First-principles data

According to ωB97M-V//ωB97X-D3(BJ), gaseous Co(iPr-amd)2 (name: bis(N,N'-diisopropylacetamidinato)cobalt) has a spin degeneracy of the electronic ground state of 4. At the ωB97M-V//ωB97X-D3(BJ) level, gaseous CoCp(PF3) (name: (cyclopentadienyl)(trifluorophosphine)cobalt) shows a spin degeneracy of the electronic ground state of 3. At the ωB97M-V//ωB97X-D3(BJ) level, gaseous CoHBr(CO)2(NO) (remark: spin-contaminated) shows a ground-state spin degeneracy 2S+1 of 1. According to ωB97M-V//ωB97X-D3(BJ), gaseous Ni(Me-amd)(SiH3) (Me-amd: N,N'-dimethylacetamidinate) has a ground-state spin degeneracy 2S+1 of 3.